Compound & System & Theory & Remark & Result \\
\hline
(101)-oriented alpha-cristobalite SiO$_2$ with a silanol number of 4.9 OH/nm2 (all single silanols) & reaction O-Si(NCO)3* + H2O → O-Si(NCO)2(OH)* + HNCO (co-reactant's ligand exchange; following O-H* + Si(NCO)4 → O-Si(NCO)3* + HNCO; the grafted Si is bonded to one O of the surface), periodic cell with a 1.63 nm² cross section & transition-state theory on rev-vdW-DF2//r2SCAN+rVV10 & r2SCAN+rVV10 missed its lab check on barriers & log10 of the barrier-crossing rate in s⁻¹ per vacant site from the gas phase at 100 °C and 1 Torr -2.4; log10 of the barrier-crossing rate in s⁻¹ per vacant site from the gas phase at 200 °C and 1 Torr -1.9; log10 of the barrier-crossing rate in s⁻¹ per vacant site from the gas phase at 300 °C and 1 Torr -1.5; log10 of the barrier-crossing rate in s⁻¹ per vacant site from the gas phase at 400 °C and 1 Torr -1.2; decadic logarithm of the unimolecular rate constant (s⁻¹) for reaction of the adsorbed complex at 100 °C -0.2; decadic logarithm of the unimolecular rate constant (s⁻¹) for reaction of the adsorbed complex at 200 °C 2.1 \\
F-terminated Si(111) with one F per top-layer Si atom & etch step (*Si)3Si• + PF5(g) → (*Si)3SiF + PF4(g) (the dangling bond taking F from PF5), lateral cell area of 1.15 nm² & transition-state theory on HSE06-D3(BJ)//r2SCAN+rVV10 with a CCSD(T) cluster correction & this method missed its lab check on barriers; a structure isn't fully relaxed; semilocal DFT tends to lower or remove radicals' barriers & log10 r (r in s⁻¹ per free site) from the gas phase at 1 Torr, 25 °C -17.3; log10 r (r in s⁻¹ per free site) from the gas phase at 1 Torr, 250 °C -9.3; log10 r (r in s⁻¹ per free site) from the gas phase at 1 Torr, 600 °C -4.7 \\